Computed values

PBEsol on r2SCAN+rVV10 geometries predicts that a Pca2_1 HfO2 (001) slab in vacuum (6 cation layers) (2 H2O added per 26 Å² cell on each of the two surfaces, polar c axis, (+) and (−) faces those of the as-cut slab) (remark: the same calculation in r2SCAN+rVV10 missed its lab check; the film left that phase as it relaxed, and what it became depends on the search; rough, as the bare film leaves this phase) has an energy change from the bare film (per H2O taken up, negative if favorable) of -1.483 eV.

r2SCAN+rVV10 gives a free-standing (011) film of 8 cation layers cut from polar orthorhombic (Pca21) ZrO2 (polar axis c, with 1 × (3 O replaced by 2 N) on each face per 38 Å² cell) (remark: not checked against measurements; includes the effect of the field from its faces' net charge; it may have no barrier to the lower form; rough, as the bare film leaves this phase; only metastable) an energy change from the bare film (per 3 O replaced by 2 N, taking up NH3 and giving off H2O, negative if favorable) of 5.220 eV.

LDA on r2SCAN+rVV10 geometries gives a Pca2_1 Hf0.5Zr0.5O2 (001) slab in vacuum (6 cation layers) (polar axis c, Hf and Zr in alternate planes, with 2 × (OH⁻ added on the positive face and H⁺ added on the negative face) per 26 Å² cell, faces named by its polarization as cut) (remark: not checked against measurements; the film left that phase as it relaxed, and what it became depends on the search; rough, as the bare film leaves this phase) an energy change from the bare film (per pair of charges put on the faces, taking up H2O, negative if favorable) of -2.792 eV.